DFT results

Crystal & Space group & Case & Theory & Remark & Result & experiment \\
\hline
MgBeCd$_{4}$Se$_{2}$Te$_{4}$ & C2 & - & DFT-r2SCAN & - & cell volume per atom 30 Å3/atom & - \\
cubic perovskite rubidium magnesium chloride & - & -0.5% biaxial strain parallel to (110) & DFT-HSE06 & - & computed band-gap energy 5.7 eV & - \\
ordered Cd$_{0.75}$Zn$_{0.25}$S & P$\bar{4}$m2 & - & BLYP & - & formation energy -0.8 eV atom⁻¹ & - \\
PbCdSn$_{2}$Se$_{4}$ & C2/m & - & r2SCAN+rVV10 & - & formation energy -0.5 eV atom⁻¹ & - \\
GaAl$_{2}$N$_{2}$As & P2$_{1}$ & - & DD-r2SCANH & - & computed minimum direct band gap 3.499 eV & - \\
InOF & P21/c & - & DFT-HSE06 & - & computed band-gap energy 2.6 eV & - \\
Ni$_{3}$Al$_{2}$Si & P4/mmm & - & DFT-r2SCAN & - & cell volume per atom 11 Å3/atom & - \\
MgYPd$_{2}$ & P4/mmm & - & DFT (LDA) & - & DOS near E$_{F}$ (about ±0.2 eV) 0.391 states/eV per atom; mean Fermi speed 6.740 10⁵ m/s & - \\
Be$_{2}$Mg$_{2}$OTe$_{3}$ & P$\bar{4}$m2 & - & DFT-HSE06 & - & computed band-gap energy 1.8 eV & - \\
CrSnO$_{2}$ & P6$_{3}$/mmc & +0.75% biaxial strain parallel to (11$\bar{2}$0) & DFT-PBEsol & - & largest local spin magnetic moment μ$_{spin}$ 2.553 Bohr magnetons; E$_{strained}$ − E$_{unstrained}$ 1.184 meV per atom; mean in-plane stress (negative in compression) 1.994 GPa & - \\
Tl2GeSeTe & P21/m & - & DFT-r2SCAN & - & average first-shell bond length around the Tl site 3.335 angstrom & - \\
Mo$_{6}$B$_{3}$C & Amm2 & -1% biaxial strain parallel to (001) & OFR2 & - & cell volume per atom 11 Å3/atom & - \\
RuAsSe & P2$_{1}$/c & - & PBE0 & - & computed band-gap energy 1.9 eV & - \\
BiGaO$_{3}$ & Pmc2$_{1}$ & - & DFT-PBEsol & - & one-third of the trace of the high-frequency dielectric tensor 5.775; orientation-averaged phonon thermal conductivity at 300 K 3.693 W/(m·K); isotopically pure lattice thermal conductivity κ$_{pure}$ at 300 K, averaged over x, y and z 3.695 W/(m·K); direction-averaged n(0) 2.403 & - \\
YMn2Ga2C & P4/mmm, No. 123 & - & MACE-MPA-0 (machine-learned potential) & - & C44 80.94 GPa; ν (Hill average) 0.232; isotropic aggregate V$_{P}$ 5.773 km s⁻¹; S-wave velocity of the polycrystalline material 3.409 km s⁻¹; θ$_{D}$ from the mean sound velocity 462.5 K & - \\
ordered Sn$_{0.6}$Si$_{0.1}$Ge$_{0.3}$ & R3m & - & PET-OMAD-S (machine-learned potential) & - & K$_{0}$ 47 GPa & - \\
CuAg8 & I4/mmm & - & DFT-r2SCAN & - & cell volume per atom 17 Å3/atom & - \\
SrPb2SnTe4 & P2/m & - & DFT-PBEsol & doubtful & directional harmonic mean hole mass ⟨1/m$_{h}$*⟩⁻¹ 0.087 mₑ & - \\
CrRu$_{2}$In & R$\bar{3}$m & - & DFT-HSE06 & not the ground state; doubtful & cell volume per atom 15 Å3/atom & - \\
ilmenite zinc metastannate & - & uniaxial [0001] strain of +1.2% & PET-MAD-S 1.6 (machine-learned potential) & - & E$_{strained}$ − E$_{unstrained}$ 0.932 meV per atom; tension-positive uniaxial stress 2.155 GPa & - \\
In2Al4P3As3 & P3m1 & - & PBE0 & - & computed minimum direct band gap 2.422 eV & - \\
HfMoGa & Imma & - & DFT-HSE06 & - & DOS near E$_{F}$ (about ±0.2 eV) 0.548 states/eV per atom & - \\
ordered CGe$_{0.5}$Si$_{3.5}$ & R3m & - & DFT-PBEsol & - & cell volume per atom 16 Å3/atom & - \\
Ag$_{2}$SbAlTe$_{4}$ & I$\bar{4}$ & - & DFT-HSE06 & - & average electron effective mass 0.53 mₑ & - \\
ordered HfS$_{0.5}$SeTe$_{0.5}$ & P3m1 & lattice parameters set to Ge$_{2}$SSe$_{2}$Te values & DFT-HSE06 & - & DOS near E$_{F}$ (about ±0.2 eV) 0.178 states/eV per atom & - \\
HfSe2 & R-3m & -3% biaxial strain in the (0001) plane & rev-vdW-DF2 & - & E$_{strained}$ − E$_{unstrained}$ 20.84 meV per atom; mean in-plane stress (negative in compression) -4.405 GPa & - \\
Sc3Ru2Tl & P4/mmm & - & HISS & - & cell volume per atom 18 Å3/atom & - \\
BiSb$_{3}$P$_{4}$Se$_{4}$ & P1 & - & r2SCAN+D3(BJ) & doubtful & directional harmonic mean hole mass ⟨1/m$_{h}$*⟩⁻¹ 0.641 mₑ & - \\
MgPt$_{5}$ & Cmmm & uniaxial [100] strain of +1.5% & HISS & - & DOS near E$_{F}$ (about ±0.2 eV) 0.459 states/eV per atom & - \\
Ni3Zn3Si & R-3m & - & vdW-DF-C09 & doubtful & DOS near E$_{F}$ (about ±0.2 eV) 0.473 states/eV per atom & - \\
MgGeP$_{2}$O$_{8}$ & C2/m & uniaxial [001] strain of +2% & DFT-r2SCAN & - & lowest optical phonon frequency at Γ (imaginary shown as negative) 136.5 cm^-1; one-third of the trace of the high-frequency dielectric tensor 2.884; direction-averaged n(0) 1.698 & - \\
BeO & P63/m & - & DFT-PBEsol & - & lowest optical phonon frequency at Γ (imaginary shown as negative) 238.1 cm^-1; orientation-averaged phonon thermal conductivity at 300 K 87.76 W/(m·K); κ$_{ph}$(300 K) perpendicular to the c axis 58.89 W/(m·K); lattice contribution to the c-axis thermal conductivity at 300 K 145.5 W/(m·K); isotopically pure lattice thermal conductivity κ$_{pure}$ at 300 K, averaged over x, y and z 88.03 W/(m·K) & BeO (P63mc): thermal conductivity 272 W/(m K) (ceramic, 300 K, 2% porosity); BeO (bromellite, P63mc): thermal conductivity 370 W/(m K) (in the basal plane); BeO (wurtzite, P63mc): thermal conductivity 260 W/(m K) \\